Calculated properties

Within B2GP-PLYP-D3(BJ)//ωB97X-D3(BJ), gaseous Cr(CO)4(PH3)⁺ (quartet, cation of: tetracarbonyl(phosphine)chromium) (remark: a ground state's spin is unsure; spin-contaminated) is found to have a relative electronic energy of the doublet state (quartet = 0) of -0.34 eV.